Compound & Case & Method & Remark & a_iso(¹¹⁵In) [MHz] & Principal value of A(¹¹⁵In) with the smallest magnitude [MHz] & Principal value of A(¹¹⁵In) with the second-largest magnitude [MHz] & ¹¹⁵In hyperfine interaction along the principal axis of strongest coupling [MHz] \\
\hline
amorphous InGaZnO4 (cooled at 3 K/ps) & In atom (neighbours O at 2.05, 2.08, 2.09, 2.26 and 2.45 Å; nearest metal Zn at 2.92 Å; 6.3 Å from the defect) at an O vacancy holding one H (charge 0; as H on metal; the missing O was bonded to 2 In and 1 Ga; nearest metals Ga at 1.7 Å, In at 2.0 Å, In at 2.4 Å, Ga at 3.3 Å and Zn at 3.4 Å) & LAK on r2SCAN geometries & not checked against measurements; a learned potential made the glass; it may ionize in a larger cell; the isotropic part lacks core polarization; this form is never the stable one in HSE06 & 243 & 238 & 238 & 253 \\